DFT results

Q: What does r2SCAN give for La2Os [Pnma]?
A: The density is 9.36 g/cm³, the energy above competing phases is 7 meV/atom, the cohesive energy is 5.51 eV/atom and the states at Fermi level is 0.61 per eV per atom.

Q: What does B3LYP give for B15Cu16InS32 [P-4]?
A: The computed band gap is 3.44 eV.